In experiments on Mg0.5Zn0.5O (alloy), the band gap is 4.5 eV (film).
Q: What does GGA-PBE give for ordered Mg0.5Zn0.5O (P4/mmm, no. 123) (-2.25% (100) biaxial strain, out-of-plane dimension fixed)?
A: The calculated band gap is 1.61 eV.

Task: estimate the HSE06@PBE result for ordered Mg0.5Zn0.5SnO3 (R3, no. 146).
Answer: calculated band gap 3.51 eV

Task: estimate the PET-OMat-S (machine-learned potential) result for YAgGe (P-62m) (-2% uniaxial strain along [11-20]).
Answer: volume 20.8 Å³ per atom

Task: estimate the MACE-MPA-0 (machine-learned potential) result for WC-type chromium monocarbide (P-6m2, no. 187) (ε_biax = -1% in the (0001) plane).
Answer: volume 8.1 Å³ per atom

Q: What does r²SCAN give for TaSi7C8 (P3m1, no. 156)?
A: The density of states within about 0.4 eV of the Fermi level is 0.104 states/eV per atom.

Task: estimate the r²SCAN result for ordered Zr0.5Hf0.5N (P4/mmm, no. 123).
Answer: density of states within about 0.2 eV of the Fermi level 0.299 states/eV per atom and mean Fermi velocity 10.54 10⁵ m/s

Task: estimate the r²SCAN result for Fe3NiCr8O16 (P1, no. 1).
Answer: net moment 0.36 μB per atom

Task: estimate the LDA result for Ti5VO10 (Amm2, no. 38).
Answer: density of states within about 0.4 eV of the Fermi level 0.678 states/eV per atom, spin polarisation near the Fermi level 5.06 % and largest spin moment on one atom 1.758 μB

Task: estimate the GGA-PBE result for LaCu2 (P6/mmm, no. 191).
Answer: density of states within about 0.2 eV of the Fermi level 0.637 states/eV per atom and mean Fermi velocity 5.244 10⁵ m/s

Q: What does GGA-PBEsol give for ordered In0.25Ga0.375Al0.375N (Pm, no. 6) (ordered Pm structure with 53% unlike-atom pairs)?
A: The calculated smallest direct gap is 1.067 eV.

Task: estimate the PET-OMat-S (machine-learned potential) result for Al4Te (P4_2/nmc, no. 137).
Answer: volume 21.3 Å³ per atom

Task: estimate the PET-OMat-S (machine-learned potential) result for TiTaWCo9 (P3m1, no. 156).
Answer: shear modulus (Hill average) 121.4 GPa, Young's modulus (Hill average) 307.2 GPa, elastic constant C11 412.6 GPa, elastic constant C12 137.8 GPa, elastic constant C13 105.8 GPa and elastic constant C33 439.6 GPa

Q: What does GLLB-SC give for Ge4SSeTe2 (Pm) (+1.12% shear strain between [100] and [010])?
A: The mean electron mass is 0.32 electron masses.

Task: estimate the GGA-PBEsol result for ordered Ga0.5Al0.5 (R-3m, no. 166) (ε_biax = -2% in the (0001) plane) (remark: doubtful: the k-mesh, or the interpolation on it, may be too coarse).
Answer: volume 17.1 Å³ per atom

Q: What does GGA-PBE give for Mo3Fe2B (P4_132, no. 213)?
A: The lattice constant a is 6.790 Å.

Q: What does revTPSS give for a 2D sheet of C (carbon) (strained +2% along both in-plane axes)?
A: The energy relative to the unstrained cell is 25.62 meV/atom and the mean in-plane stress, positive in tension is 7.577 N/m.

Task: estimate the PBE+U result for Na3Ag3CoO4 (P6_3mc, no. 186).
Answer: net moment 0.00 μB per atom

Task: estimate the GGA-PBEsol result for ordered ScGa0.5Al0.5O3 (R3, no. 146) (at the lattice parameters of In2GaAlO6).
Answer: elastic constant C33 258.4 GPa, elastic constant C44 71.88 GPa, Poisson's ratio (Hill average) 0.283, longitudinal speed of sound in a polycrystal 7.913 km/s, transverse speed of sound in a polycrystal 4.352 km/s and elastic Debye temperature 652.0 K

Task: estimate the GGA-PBE result for NaPt3Al (P6/mmm) (+2% uniaxial strain along [0001]).
Answer: density of states within about 0.2 eV of the Fermi level 0.335 states/eV per atom, energy relative to the unstrained cell 3.166 meV/atom and uniaxial stress, positive in tension 2.890 GPa

Task: estimate the PET-OMat-S (machine-learned potential) result for L10 NiFe (remark: without LO-TO splitting).
Answer: top optical phonon 284 cm⁻¹

Task: estimate the GGA-PBE result for Er3V11B4 (P6/mmm, no. 191).
Answer: volume 14.4 Å³ per atom

Experimentally, TiNi (Pm-3m) has a density of 6.5 g/cm³ (β) and a = 3.015 Å (B2, 298 K).
Task: estimate the GGA-PBE result for B2 nitinol.
Answer: density 6.491 g/cm³, mean distance to the nearest neighbour 2.606 Å, lattice constant a 3.010 Å and mean distance from the Ni site to its 8 nearest neighbours 2.606 Å

Q: What does GGA-PBE give for K4NaCl5 (I4/m)?
A: The lattice constant a is 9.844 Å, the lattice constant c is 6.274 Å, the density is 1.948 g/cm³, the mean distance to the nearest neighbour is 3.015 Å, the shortest distance from Na to its first shell of neighbours is 2.941 Å and the longest distance from Na to its first shell of neighbours is 3.137 Å.

Task: estimate the LDA result for orthorhombic zinc silicon nitride (20 GPa).
Answer: hole mass (harmonic mean over directions) 1.085 m_e

Q: What does LDA give for Zn2InAlO5 (P6_3/mmc, no. 194) (+2% (0001) biaxial strain, out-of-plane dimension fixed)?
A: The energy relative to the unstrained cell is 10.02 meV/atom and the mean in-plane stress, positive in tension is 7.420 GPa.

Task: estimate the GGA-PBEsol result for PtCoPd (Imm2, no. 44).
Answer: density of states within about 0.2 eV of the Fermi level 0.931 states/eV per atom, mean Fermi velocity 3.451 10⁵ m/s, spin polarisation near the Fermi level -53.81 % and largest spin moment on one atom 1.968 μB

Task: estimate the r²SCAN result for Mg6AlSn (P-6m2, no. 187) (ε_biax = +2.25% in the (11-20) plane).
Answer: density of states within about 0.2 eV of the Fermi level 0.344 states/eV per atom, energy relative to the unstrained cell 5.735 meV/atom and mean in-plane stress, positive in tension 1.819 GPa

Q: What does PET-MAD-S 1.6 (machine-learned potential) give for Ga3PAs2 (P3m1, no. 156) (ε_biax = +1.5% in the (0001) plane) (remark: without LO-TO splitting)?
A: The top optical phonon is 346 cm⁻¹.

Task: estimate the GGA-PBE result for C15 CaNi2 (Fd-3m, no. 227) (1.5 GPa).
Answer: density of states within about 0.2 eV of the Fermi level 0.924 states/eV per atom

Task: estimate the GFN1-xTB (tight binding) result for HfZr3Se8 (P-3m1) (+1.5% biaxial strain in the (0001) plane, other dimensions held) (remark: doubtful: it relaxed to a cell whose proportions differ from the given one's by over 8%).
Answer: calculated smallest direct gap 0.065 eV

Task: estimate the r²SCAN result for FeCr2O5 (Amm2).
Answer: net moment 0.62 μB per atom

Q: What does r²SCAN give for Nb2W3C2N3 (P-6m2, no. 187) (ε_biax = -2% in the (0001) plane)?
A: The strain normal to the (0001) plane is 0.972 %.